DFT results

We ran r2SCAN+rVV10 on Pm-3m LiTl(111) on R-3m Bi2Te2S(0001) and found that its shortest nearest-neighbor distance across the interface is 2.61 angstrom and its interface dipole is -0.881 eV.
When Cu27Ag13 (P1) is calculated with r²SCAN, the formation energy per atom is 0.1 eV atom⁻¹.
When lead aluminate (PbAl₂O₄) (Ama2) is calculated with r²SCAN, the G-modulus is 41 GPa and the Young's modulus E is 105 GPa.
When P2₁/m HfSe₃(001) on a Fd3̄m Ca₂Ta₂O₇(110) substrate is calculated with r2SCAN+rVV10, the work of interfacial separation is 0.309 J m-2, the shortest nearest-neighbor distance across the interface is 2.92 angstrom and the interface dipole is -0.359 eV.
When Sn on BeTe(110) is calculated with r²SCAN, the interface energy is 0.600 J m-2.
We ran r2SCAN+rVV10 with HSE06 band edges on C2/c Ta₂O₅(100) deposited on P6₃/mmc MoS₂(0001) and found that its band offset VBM(Ta₂O₅) − VBM(MoS₂) is -3.02 eV and its band offset CBM(Ta₂O₅) − CBM(MoS₂) is 0.223 eV.
When C2/m TaSb₂(201̄)/P6₃/mmc BN(0001) is calculated with r2SCAN+rVV10 with HSE06 band edges (remark: this method failed a lab check: a barrier's change between two metals on one substrate), the n-SBH is 3.54 eV and the p-SBH is 1.98 eV.
We ran r2SCAN+rVV10 on Cmcm ZrGe2(010) on P63/mmc Ru(10-10) and found that its shortest nearest-neighbor distance across the interface is 2.55 angstrom.
We ran r2SCAN+rVV10 with HSE06 band edges on Pm3̄m VIr₃(110)/Pnma GdScO₃(100) (remark: this method failed a lab check: a barrier's change between two metals on one substrate; 4f levels left out) and found that its n-SBH is 2.86 eV and its p-SBH is 3.42 eV.
When Zn0.25Mg0.75Se/Zn0.5Cd0.5Se on InP(001) is calculated with HSE06+SOC, the band offset CBM(Zn₀.₅Cd₀.₅Se) − CBM(Zn₀.₂₅Mg₀.₇₅Se) is -0.738 eV, the band offset VBM(Zn₀.₂₅Mg₀.₇₅Se) − VBM(Zn₀.₅Cd₀.₅Se) is -0.619 eV, the calculated E_g(Zn₀.₂₅Mg₀.₇₅Se) is 3.11 eV and the calculated E_g(Zn₀.₅Cd₀.₅Se) is 1.75 eV.
When Im-3m Fe(110) on P-4m2 AlGaAs2(100) [zincblende (110)] is calculated with r2SCAN+rVV10 (remark: this method failed a lab check: work of separation), the work of interfacial separation is 2.67 J m-2.
When P6₃/m Si₃N₄(101̄0) deposited on Amm2 BaTiO₃(010) is calculated with r2SCAN+rVV10 with HSE06 band edges, the band offset VBM(Si₃N₄) − VBM(BaTiO₃) is 1.26 eV and the band offset CBM(Si₃N₄) − CBM(BaTiO₃) is 3.53 eV.
When the β-Al₀.₇₅Ga₁.₂₅O₃/β-Al₀.₅Ga₁.₅O₃ heterojunction, (2̄01) orientation, at the in-plane lattice constant of β-Al₀.₇₅Ga₁.₂₅O₃ is calculated with a dielectric-dependent hybrid+SOC (remark: this method failed a lab check: barrier for holes), the band offset VBM(β-Al₀.₇₅Ga₁.₂₅O₃) − VBM(β-Al₀.₅Ga₁.₅O₃) is -0.0888 eV.
We ran r²SCAN on RuSi2 (Cmce) and found that its average volume per atom is 14 Å³/atom.
We ran r2SCAN+rVV10 on CdBr₂/BiTeBr bilayer and found that its adhesion energy is 9.08 meV/Å², its d_int is 3.46 angstrom and its interface dipole is -0.00819 eV.
We ran r2SCAN+rVV10 on R3̄c AlF₃(101̄1) on a Pnma LaAsTe(100) substrate and found that its work of interfacial separation is 0.329 J m-2, its shortest nearest-neighbor distance across the interface is 2.64 angstrom and its interface dipole is 1.59 eV.